formula & symmetry & case & experimental value & functional & result \\
\hline
Ti$_{2}$Fe$_{2}$GeSi & Pmc2$_{1}$, orthorhombic & - & - & r2SCAN & largest atomic moment 2.36 μB; magnetisation 0.57 T; size of the spin polarisation at Fermi level 44 %; lead of parallel spins over the best other order 30 meV per magnetic atom \\
NaBrF$_{2}$ & C2/m, monoclinic & - & - & r2SCAN & calculated band gap 2.4 eV \\
Sc2Co4BeSi & R-3m & - & - & PBE & volume 12 Å³ per atom \\
Ruddlesden–Popper Cs$_{2}$PbI$_{2}$Cl$_{2}$ & - & - & optical gap = 3.04 eV (direct, exciton absorption subtracted, UV-vis diffuse reflectance) & HSE06 & calculated band gap 3.2 eV \\
Ag$_{2}$BaSiS$_{4}$ & I-42m, tetragonal & - & - & r2SCAN+rVV10 & formation energy -1.1 eV per atom \\
LuO$_{2}$H & P6$_{3}$/mmc, hexagonal & - & - & PBE & volume 12 Å³ per atom \\
bismuth oxysulfide & Pnma, orthorhombic & - & - & r2SCAN+rVV10 & volume 18 Å³ per atom \\
Y$_{3}$Ga$_{4}$ & Immm, orthorhombic & - & - & PBE & calculated band gap 0.0 eV \\
Cu$_{5}$HgS$_{4}$ & C2, monoclinic & non-spin-polarized & - & r2SCAN & formation energy -0.2 eV per atom \\
CuFeOF3 & P21 & - & - & r2SCAN+rVV10 & largest altermagnetic splitting 0.13 eV; mean altermagnetic splitting 0.033 eV; lead of the best altermagnetic order over the best other 1.7 meV per magnetic atom \\
CaHgTl & P6$_{3}$mc, hexagonal & - & - & r2SCAN & net magnetic moment 0.0 μB per atom \\
Ba$_{2}$YInS$_{5}$ & Cmc2$_{1}$, orthorhombic & - & - & PBE & formation energy -1.8 eV per atom \\